Computed values

Formula; Symmetry; Case; Theory; Remark; Result; observed
pyrochlore Lu2Ge2O7; Fd-3m; -; HISS+SOC; -; calculated minimum direct energy gap 6.536 eV; -
ordered Mg0.5Zn0.5S0.5Se0.5; P6_3mc; at 2 GPa; HSE06 hybrid DFT; -; calculated minimum direct energy gap 3.247 eV; -
Cu3NbSeTe3; R3m; -; HSE06 hybrid DFT; -; calculated minimum direct energy gap 2.186 eV; -
anti-Ruddlesden–Popper Ca4As2O; I4/mmm; -; HSEsol; -; calculated minimum direct energy gap 2.191 eV; -
ordered AlP0.5Sb0.5; P3m1; +1% biaxial strain in the (0001) plane; r2SCAN meta-GGA; -; calculated minimum direct energy gap 0.640 eV; -
BiSAt; P2_1/m; -; HLE16; -; calculated minimum direct energy gap 2.157 eV; -
delafossite YCuO2; R-3m; +1% biaxial strain in the (11-20) plane; DFT (PBEsol); -; calculated minimum direct energy gap 2.657 eV; -
AgCuZnGeTe4; I-4; +1.5% biaxial strain in the (001) plane, other dimensions held; HSE06 hybrid DFT; doubtful; calculated minimum direct energy gap 0.360 eV; -
ordered PbS0.25Se0.5Te0.25; R3m; -; HISS; -; calculated minimum direct energy gap 1.049 eV; -
Rb2NaInI4; P2/m; -; r2SCAN meta-GGA; -; calculated minimum direct energy gap 3.237 eV; -
CsRb2TlCl6; R3; -; HISS; -; "calculated minimum direct energy gap 4.727 eV; modulus of rigidity (Hill average) 4.97 GPa; modulus of elasticity (Hill average) 13.39 GPa; elastic stiffness coefficient c11 24.17 GPa; elastic stiffness coefficient c12 14.55 GPa; elastic stiffness coefficient c13 11.28 GPa"; -
rock-salt RbCl; Fm-3m; -; r2SCAN meta-GGA; -; calculated minimum direct energy gap 5.556 eV; band gap = 8.5 eV (rock salt, mostly low-temperature values)
Fr2KTl3Cl6; Amm2; -; HISS+SOC; -; calculated minimum direct energy gap 4.036 eV; -
AgHgBiF6; P3; -; HSE06 hybrid DFT; -; calculated minimum direct energy gap 3.769 eV; -
K2AgSbO4; I-4; -; DFT (PBEsol); -; calculated minimum direct energy gap 0.664 eV; -
GeC2N4; Pn-3m; on the lattice of SiC2N4; r2SCAN meta-GGA; -; calculated minimum direct energy gap 5.003 eV; -